Simulation summary

[DFT-r2SCAN] amorphous In-Ga-Zn oxide (In:Ga:Zn = 1:4:1), O atom (bonded to 2 In and 1 Ga; to 2 In, 1 Ga and 1 Zn without the defect; 2.64 Å from the defect) at an O vacancy holding one H (charge +1; as H on metal; the missing O was bonded to 1 In and 2 Ga; nearest metals Ga at 1.8 Å, Ga at 1.9 Å, In at 2.4 Å, Ga at 3.2 Å and Ga at 3.5 Å) (remark: not checked against measurements; a learned potential made the glass; without the cell's charged background, about 0.2 eV higher per unit of positive charge; with the core hole its sign may differ): initial-state O 1s core-level binding energy shift relative to the O average in the defect-free film = -0.03 eV, initial-state O 1s core-level binding energy shift relative to the same atom in the defect-free structure = 0.13 eV